Computed values

Within r2SCAN ΔSCF on r2SCAN+rVV10 geometries, a C atom (in C2H5N; bonded to 3 H and N) of the adsorbed product of the step NMe2* → MeN=CH2* + H* (earlier: NMe2 is adsorbed alone) on clean Co(0001) surface (adsorbate coverage of 1.19 per nm²) (remark: its lab check passed, but had no case like this; the product may have lower forms) is found to have a binding energy of the C 1s photoemission line (zero at the Fermi level, calibrated using one measured line) of 285.41 eV. A C atom (in C12H31MoN4, which has no bond to the surface; bonded to 3 H and N; C-N 1.48 Å; one of 3 alike) of reacted Mo(NtBu)2(NMe2)2 (turned into C12H31MoN4 (with H from the slab, with no bond to the surface)) on Ru(0001) slab with H adatoms in threefold fcc sites at full monolayer coverage (adsorbate coverage of 0.63 per nm²) was studied in RPBE ΔSCF on r2SCAN+rVV10 geometries (remark: its lab check passed, but had no case like this; other products may be lower; a charge-transfer final state, so the main line may lie higher), where its binding energy of the C 1s photoemission line (zero at the Fermi level, calibrated using one measured line) equals 286.55 eV. A C atom (in C5H16NSi, which has no bond to the surface; bonded to 3 H and N; one of 2 alike) of reacted SiMe3(NMe2) (turned into C5H16NSi (with H from the slab, with no bond to the surface)) on α-quartz SiO2(10-10) surface with vicinal silanols at 7.6 per square nanometre (adsorbate coverage of 0.76 per nm²) was studied in HSE06 ΔSCF on r2SCAN+rVV10 geometries (remark: its lab check passed, but had no case like this; other products may be lower), where its C 1s BE (vs. E_vac of the adsorbate-free surface, one-point calibration to experiment) equals 292.21 eV. A C atom (in C5H5; bonded to H and 2 C, and to 2 Mo of the surface; one of 4 alike) of the adsorbed product of the step CoCp2 → Co(C5H5)* + C5H5* on clean Mo(110) surface (adsorbate coverage of 0.89 per nm²) was studied in PBEsol ΔSCF on r2SCAN+rVV10 geometries (remark: its lab check passed, but had no case like this; the product may have lower forms), where its binding energy of the C 1s photoemission line (zero at the Fermi level, calibrated using one measured line) equals 284.41 eV. A C atom (in C6H18N3Ti; bonded to 3 H and N; one of 6 alike) of the adsorbed product of the step O-H* + Ti(NMe2)4 → O-Ti(NMe2)3* + HNMe2 on hydroxylated monoclinic ZrO2(-111), with 4.5 bridging OH per nm² (coverage 0.75 per nm²) was studied in HSE06 ΔSCF on r2SCAN+rVV10 geometries (remark: its lab check passed, but had no case like this; the product may have lower forms), where its C 1s BE (vs. E_vac of the adsorbate-free surface, one-point calibration to experiment) equals 290.01 eV. A C atom (in CH2AlCl; bonded to 2 H and Al, and to C of the surface) of reacted AlMe2Cl (split into CH2AlCl (on C), CH3 (on C) and H (on C)) on bare diamond(100) with an (2×1) reconstruction of symmetric dimers (adsorbate coverage of 0.99 per nm²) was studied in r2SCAN ΔSCF on r2SCAN+rVV10 geometries (remark: its lab check passed, but had no case like this; other products may be lower), where its C 1s BE (vs. E_vac of the adsorbate-free surface, one-point calibration to experiment) equals 289.31 eV, its carbon 1s core-electron binding energy shift (ΔCEBE) from the same level in the substrate equals -1.64 eV, its initial-state part of BE(C 1s) − BE(substrate C 1s) equals -2.03 eV and its C 1s XPS shift due to final-state effects, measured from the substrate's own peak equals 0.39 eV. A C atom (in a molecule with no bond to the surface; bonded to 3 H and C; one of 6 alike) of intact adsorbed Mo(NtBu)2(NMe2)2 on β-Si3N4 (0001) with surface densities of 6.0 nm⁻² for NH2 and 6.0 nm⁻² for NH (adsorbate coverage of 0.67 per nm²) was studied in HSE06 ΔSCF on r2SCAN+rVV10 geometries (remark: its lab check passed, but had no case like this), where its C 1s BE (vs. E_vac of the adsorbate-free surface, one-point calibration to experiment) equals 289.49 eV. Within PBEsol ΔSCF on r2SCAN+rVV10 geometries, a C atom (bonded to 3 H and Pt; C-Pt 2.03 Å) of intact adsorbed Pt(MeCp)Me3 on clean cubic TaN(100) in a distorted geometry (adsorbate coverage of 0.65 per nm²) (remark: its lab check passed, but had no case like this; the thin slab distorts; the surface is metastable, as it has a lower form; partly dissociated, with a bond stretched by over 18%; the slab is probably too thin, so it may be 0.4 eV off) is found to have a binding energy of the C 1s photoemission line (zero at the Fermi level, calibrated using one measured line) of 284.58 eV. Within HSE06 ΔSCF on r2SCAN+rVV10 geometries, a C atom (in C6H18N3Zr; bonded to 3 H and N; one of 6 alike) of the adsorbed product of the step O-H* + Zr(NMe2)4 → O-Zr(NMe2)3* + HNMe2 on hydroxylated m-HfO2(-111) termination (per nm²: 2.3 terminal OH, 2.3 μ-OH, 2.3 H2O) (adsorbate coverage of 0.76 per nm²) (remark: its lab check passed, but had no case like this; the product may have lower forms) is found to have a C 1s BE (vs. E_vac of the adsorbate-free surface, one-point calibration to experiment) of 290.48 eV. A C atom (in C10H10Ni; bonded to H, 2 C and Ni; one of 8 alike) of reacted NiCp2 (inserted into a surface Si-Si bond) on Si(100)-(2×1) with every dimer capped by one OH and one H, the OH groups aligned on one side of the row (adsorbate coverage of 0.85 per nm²) was studied in r2SCAN ΔSCF on r2SCAN+rVV10 geometries (remark: its lab check passed, but had no case like this; the surface is metastable, as it has a lower form; other products may be lower), where its C 1s BE (vs. E_vac of the adsorbate-free surface, one-point calibration to experiment) equals 289.12 eV. A C atom (in CH3; bonded to 3 H, and to Al of the surface; one of 2 alike) of the adsorbed product of the step AlMe2* → AlMe* + Me* (earlier: AlMe3 monomer dissociates at its bond to Me) on clean Al(111) surface (adsorbate coverage of 0.91 per nm²) was studied in RPBE ΔSCF on r2SCAN+rVV10 geometries (remark: its lab check passed, but had no case like this; the product may have lower forms), where its binding energy of the C 1s photoemission line (zero at the Fermi level, calibrated using one measured line) equals 283.16 eV. Within PBEsol ΔSCF on r2SCAN+rVV10 geometries, a C atom (bonded to 2 O and C) of intact adsorbed acetic acid on AlN(0001) slab with three F adatoms per four first-layer Al atoms (adsorbate coverage of 1.00 per nm²) (remark: its lab check passed, but had no case like this; the slab has an unscreened polarization field; the slab's own field lowers the top's lines by roughly 0.55 eV against the substrate's; a bond of the surface opens; less sure, as electrons probably drifted into a level that the hole pulls down) is found to have a C 1s BE (vs. E_vac of the adsorbate-free surface, one-point calibration to experiment) of 296.35 eV. Within r2SCAN ΔSCF on r2SCAN+rVV10 geometries, a C atom (in C10H24N3W; bonded to N and 3 C; one of 2 alike) of the adsorbed product of the step O-H* + W(NtBu)2(NMe2)2 → O-W(NtBu)2(NMe2)* + HNMe2 on α-Al2O3 (0001) (hydroxylated, bridging OH: 15.3 nm⁻²) (adsorbate coverage of 0.73 per nm²) (remark: its lab check passed, but had no case like this; the product may have lower forms) is found to have a C 1s BE (vs. E_vac of the adsorbate-free surface, one-point calibration to experiment) of 289.69 eV. Within r2SCAN ΔSCF on r2SCAN+rVV10 geometries, a C atom (bonded to O and 2 C, and to O of the surface) of intact adsorbed acetylacetone (enol) on hydroxylated (0001) surface of wurtzite ZnO with 5.6 bridging OH groups per nm² (adsorbate coverage of 0.92 per nm²) (remark: the slab has an unscreened polarization field; the slab's own field lowers the top's lines by roughly 0.2 eV against the substrate's; at best metastable, as a reacted form is lower; a bond of the surface opens) is found to have a C 1s BE (vs. E_vac of the adsorbate-free surface, one-point calibration to experiment) of 291.03 eV. A C atom (in C6H18N3Ti; bonded to 3 H and N; 5.1 Å above the adsorbate-free surface's top heavy atom; one of 5 alike) of reacted TiCp(NMe2)3 (split into C6H18N3Ti (on Si and Ti) and C5H5 (on Ti)) on bare C54-TiSi2(001) (coverage 0.64 per nm²) was studied in RPBE ΔSCF on r2SCAN+rVV10 geometries (remark: its lab check passed, but had no case like this; the thin slab distorts; the surface is metastable, as it has a lower form; other products may be lower; the hole is probably overscreened in this small cell; a charge-transfer final state, so the main line may lie higher), where its binding energy of the C 1s photoemission line (zero at the Fermi level, calibrated using one measured line) equals 285.97 eV. A C atom (bonded to H and C, and to O of the surface) of intact adsorbed C2H2 on (111) surface of iridium with 25% of its fcc hollows occupied by oxygen in a 2×2 superstructure (adsorbate coverage of 0.98 per nm²) was studied in RPBE ΔSCF on r2SCAN+rVV10 geometries (remark: a bond of the surface opens), where its binding energy of the C 1s photoemission line (zero at the Fermi level, calibrated using one measured line) equals 284.99 eV.